Task: estimate the r2SCAN+rVV10 result for the band of the Si-O stretch of OH bonded to Si (2 modes per cell) at the reacting site after the step O-HfBr3* + NH3 → O-HfBr2(NH2)* + HBr (earlier: HfBr4 binds at O-H and loses Br as HBr) on α-cristobalite SiO2(101) surface with 4.9 single silanol groups per nm² (cell covering 1.6 square nanometres) (remark: such values missed their lab check in r2SCAN+rVV10; the product may have lower forms).
Answer: harmonic vibrational frequency (intensity-weighted average) 973 1/cm and harmonic freq. (deuterated, H → D) 964 1/cm